r²SCAN+rVV10 run on amorphous zinc germanium indium gallium oxide (Ge/(Zn+Ge+In+Ga) = 0.19, In/(Zn+Ge+In+Ga) = 0.13, Ga/(Zn+Ge+In+Ga) = 0.1) (remark: a learned potential made the glass) finished: mass density (ρ) = 5.521 g/cm^3, Young modulus = 92.0 GPa, mean number of nearest neighbours around a cation = 4.47, mean bond length = 1.968 Å, formation energy per atom (E_form) = -1.69 eV atom⁻¹
r²SCAN+rVV10 run on amorphous tantalum lanthanum aluminum hafnium oxide (Ta0.8La0.09Al0.06Hf0.05O2.325) (remark: a learned potential made the glass) finished: mass density (ρ) = 7.442 g/cm^3, Young modulus = 90.6 GPa, mean number of nearest neighbours around a cation = 5.86, mean bond length = 2.033 Å, formation energy per atom (E_form) = -3.14 eV atom⁻¹
r2SCAN meta-GGA run on Fe-P-Ni glass (20 at.% P and 8 at.% Ni, balance Fe) (remark: a learned potential made the glass) finished: mass density (ρ) = 7.233 g/cm^3, average coordination number Z = 12.2, mean bond length = 2.548 Å, formation energy per atom (E_form) = -0.117 eV atom⁻¹
r²SCAN+rVV10 run on amorphous S-Sb-Ge (33 at.% Sb and 30 at.% Ge, balance S) (remark: a learned potential made the glass) finished: mass density (ρ) = 4.574 g/cm^3, Young modulus = 31.7 GPa, average coordination number Z = 2.97, mean bond length = 2.533 Å, formation energy per atom (E_form) = -0.0714 eV atom⁻¹
r²SCAN+rVV10 run on amorphous aluminum boron silicon oxide (B/(Al+B+Si) = 0.34, Si/(Al+B+Si) = 0.08) (remark: a learned potential made the glass) finished: mass density (ρ) = 2.687 g/cm^3, Young modulus = 98.6 GPa, mean number of nearest neighbours around a cation = 4.03, mean bond length = 1.686 Å, formation energy per atom (E_form) = -2.94 eV atom⁻¹
r²SCAN+rVV10 run on amorphous LaHfON (28.2 at.% La, 10.4 at.% Hf, 57.7 at.% O and 3.7 at.% N) (remark: a learned potential made the glass) finished: mass density (ρ) = 7.015 g/cm^3, Young modulus = 94.6 GPa, mean number of nearest neighbours around a cation = 6.40, mean bond length = 2.378 Å, formation energy per atom (E_form) = -3.58 eV atom⁻¹
r2SCAN meta-GGA run on amorphous Fe62Ni21P10C7 (remark: a learned potential made the glass) finished: mass density (ρ) = 7.477 g/cm^3, average coordination number Z = 12.1, mean bond length = 2.526 Å, formation energy per atom (E_form) = 0.0200 eV atom⁻¹
r²SCAN+rVV10 run on amorphous ITZO (Sn:In:Zn = 75:16:9) (remark: a learned potential made the glass) finished: mass density (ρ) = 6.572 g/cm^3, Young modulus = 128 GPa, mean number of nearest neighbours around a cation = 5.73, mean bond length = 2.078 Å, formation energy per atom (E_form) = -1.74 eV atom⁻¹
r²SCAN+rVV10 run on amorphous HfYZrON (20.2 at.% Hf, 14.5 at.% Y, 3.4 at.% Zr, 47.6 at.% O and 14.2 at.% N) (remark: a learned potential made the glass) finished: mass density (ρ) = 7.616 g/cm^3, Young modulus = 128 GPa, mean number of nearest neighbours around a cation = 6.08, mean bond length = 2.197 Å, formation energy per atom (E_form) = -3.28 eV atom⁻¹
r²SCAN+rVV10 run on amorphous As40Ge20Se40 (remark: a learned potential made the glass) finished: mass density (ρ) = 4.515 g/cm^3, Young modulus = 23.6 GPa, average coordination number Z = 2.80, mean bond length = 2.439 Å, formation energy per atom (E_form) = -0.0522 eV atom⁻¹
r²SCAN+rVV10 run on amorphous IGTO (In:Sn:Ga = 45:32:23) (remark: a learned potential made the glass) finished: mass density (ρ) = 6.448 g/cm^3, Young modulus = 120 GPa, mean number of nearest neighbours around a cation = 5.55, mean bond length = 2.081 Å, formation energy per atom (E_form) = -1.82 eV atom⁻¹
r2SCAN meta-GGA run on Fe-B-W glass (14 at.% B and 14 at.% W, balance Fe) (remark: a learned potential made the glass) finished: mass density (ρ) = 9.656 g/cm^3, average coordination number Z = 12.3, mean bond length = 2.549 Å, formation energy per atom (E_form) = 0.157 eV atom⁻¹
r²SCAN+rVV10 run on amorphous tantalum bismuth titanium hafnium oxide (Bi/(Ta+Bi+Ti+Hf) = 0.19, Ti/(Ta+Bi+Ti+Hf) = 0.16, Hf/(Ta+Bi+Ti+Hf) = 0.07) (remark: a learned potential made the glass) finished: mass density (ρ) = 7.623 g/cm^3, Young modulus = 89.5 GPa, mean number of nearest neighbours around a cation = 5.82, mean bond length = 2.050 Å, formation energy per atom (E_form) = -2.87 eV atom⁻¹
r²SCAN+rVV10 run on amorphous aluminum hafnium niobium oxide (Hf/(Al+Hf+Nb) = 0.23, Nb/(Al+Hf+Nb) = 0.07) (remark: a learned potential made the glass) finished: mass density (ρ) = 5.205 g/cm^3, Young modulus = 156 GPa, mean number of nearest neighbours around a cation = 5.18, mean bond length = 1.915 Å, formation energy per atom (E_form) = -3.32 eV atom⁻¹
r2SCAN meta-GGA run on Co-B-Ta-Fe glass (24 at.% B, 20 at.% Ta and 15 at.% Fe, balance Co) (remark: a learned potential made the glass) finished: mass density (ρ) = 10.79 g/cm^3, average coordination number Z = 12.0, mean bond length = 2.486 Å, formation energy per atom (E_form) = -0.0759 eV atom⁻¹
r²SCAN+rVV10 run on amorphous titanium silicon tantalum oxide (Si/(Ti+Si+Ta) = 0.34, Ta/(Ti+Si+Ta) = 0.16) (remark: a learned potential made the glass) finished: mass density (ρ) = 3.909 g/cm^3, Young modulus = 82.7 GPa, mean number of nearest neighbours around a cation = 4.85, mean bond length = 1.825 Å, formation energy per atom (E_form) = -3.11 eV atom⁻¹
r²SCAN+rVV10 run on amorphous Al71La15Ba14 oxynitride with 32% N (remark: a learned potential made the glass) finished: mass density (ρ) = 4.164 g/cm^3, Young modulus = 113 GPa, mean number of nearest neighbours around a cation = 4.92, mean bond length = 2.194 Å, formation energy per atom (E_form) = -2.63 eV atom⁻¹
r²SCAN+rVV10 run on amorphous Se-Ge-As-Sb (14 at.% Ge, 11 at.% As and 5 at.% Sb, balance Se) (remark: a learned potential made the glass) finished: mass density (ρ) = 4.392 g/cm^3, Young modulus = 14.5 GPa, average coordination number Z = 2.45, mean bond length = 2.423 Å, formation energy per atom (E_form) = -0.110 eV atom⁻¹
r²SCAN+rVV10 run on amorphous Si57Al43 oxynitride with 34% N (remark: a learned potential made the glass) finished: mass density (ρ) = 2.920 g/cm^3, Young modulus = 157 GPa, mean number of nearest neighbours around a cation = 4.16, mean bond length = 1.750 Å, formation energy per atom (E_form) = -2.34 eV atom⁻¹
r²SCAN+rVV10 run on amorphous Ge-Te-S (34 at.% Te and 16 at.% S, balance Ge) (remark: a learned potential made the glass) finished: mass density (ρ) = 4.978 g/cm^3, Young modulus = 31.5 GPa, average coordination number Z = 3.03, mean bond length = 2.590 Å, formation energy per atom (E_form) = -0.00346 eV atom⁻¹
r²SCAN+rVV10 run on amorphous Zn77Ga23 oxide (remark: a learned potential made the glass) finished: mass density (ρ) = 5.397 g/cm^3, Young modulus = 92.8 GPa, mean number of nearest neighbours around a cation = 4.20, mean bond length = 1.958 Å, formation energy per atom (E_form) = -1.66 eV atom⁻¹
r²SCAN+rVV10 run on amorphous Te-Si-Se (37 at.% Si and 23 at.% Se, balance Te) (remark: a learned potential made the glass) finished: mass density (ρ) = 3.963 g/cm^3, Young modulus = 18.2 GPa, average coordination number Z = 2.75, mean bond length = 2.443 Å, formation energy per atom (E_form) = -0.121 eV atom⁻¹
a learned potential run on amorphous SiLaON (33.6 at.% Si, 1.8 at.% La, 54.3 at.% O and 10.3 at.% N) finished: mass density (ρ) = 2.604 g/cm^3, number density of atoms = 71.20 atoms/nm³, mean cation co-ordination number = 4.121
r²SCAN+rVV10 run on amorphous silicon phosphorus aluminum oxide (P/(Si+P+Al) = 0.26, Al/(Si+P+Al) = 0.06) (remark: a learned potential made the glass) finished: mass density (ρ) = 2.241 g/cm^3, Young modulus = 55.5 GPa, mean number of nearest neighbours around a cation = 4.03, mean bond length = 1.607 Å, formation energy per atom (E_form) = -2.77 eV atom⁻¹
r²SCAN+rVV10 run on amorphous Hf79Y21 oxide (remark: a learned potential made the glass) finished: mass density (ρ) = 8.587 g/cm^3, Young modulus = 149 GPa, mean number of nearest neighbours around a cation = 6.44, mean bond length = 2.156 Å, formation energy per atom (E_form) = -3.77 eV atom⁻¹
r2SCAN meta-GGA run on Co-Fe-B glass (30 at.% Fe and 21 at.% B, balance Co) (remark: a learned potential made the glass) finished: mass density (ρ) = 7.911 g/cm^3, average coordination number Z = 12.1, mean bond length = 2.428 Å, formation energy per atom (E_form) = 0.0140 eV atom⁻¹
r²SCAN+rVV10 run on amorphous SiLaON (33.7 at.% Si, 6.9 at.% La, 22.6 at.% O and 36.8 at.% N) (remark: a learned potential made the glass) finished: mass density (ρ) = 3.652 g/cm^3, Young modulus = 152 GPa, mean number of nearest neighbours around a cation = 4.53, mean bond length = 1.949 Å, formation energy per atom (E_form) = -1.89 eV atom⁻¹
r²SCAN+rVV10 run on amorphous Ti78Nb22 oxide (remark: a learned potential made the glass) finished: mass density (ρ) = 4.157 g/cm^3, Young modulus = 112 GPa, mean number of nearest neighbours around a cation = 5.67, mean bond length = 1.942 Å, formation energy per atom (E_form) = -3.18 eV atom⁻¹
r²SCAN+rVV10 run on amorphous hafnium niobium silicon aluminum oxide (Nb/(Hf+Nb+Si+Al) = 0.2, Si/(Hf+Nb+Si+Al) = 0.11, Al/(Hf+Nb+Si+Al) = 0.1) (remark: a learned potential made the glass) finished: mass density (ρ) = 6.912 g/cm^3, Young modulus = 117 GPa, mean number of nearest neighbours around a cation = 5.71, mean bond length = 2.011 Å, formation energy per atom (E_form) = -3.38 eV atom⁻¹
r2SCAN meta-GGA run on Co-Fe-Zr-Nb glass (21 at.% Fe, 17 at.% Zr and 12 at.% Nb, balance Co) (remark: a learned potential made the glass) finished: mass density (ρ) = 8.147 g/cm^3, average coordination number Z = 12.4, mean bond length = 2.703 Å, formation energy per atom (E_form) = 0.0107 eV atom⁻¹
r²SCAN+rVV10 run on amorphous Ta48La30Y13Si9 oxide (remark: a learned potential made the glass) finished: mass density (ρ) = 6.897 g/cm^3, Young modulus = 99.0 GPa, mean number of nearest neighbours around a cation = 6.40, mean bond length = 2.213 Å, formation energy per atom (E_form) = -3.40 eV atom⁻¹
r²SCAN+rVV10 run on amorphous Te-Se-Sb (30 at.% Se and 23 at.% Sb, balance Te) (remark: a learned potential made the glass) finished: mass density (ρ) = 5.586 g/cm^3, Young modulus = 19.6 GPa, average coordination number Z = 2.44, mean bond length = 2.755 Å, formation energy per atom (E_form) = -0.0251 eV atom⁻¹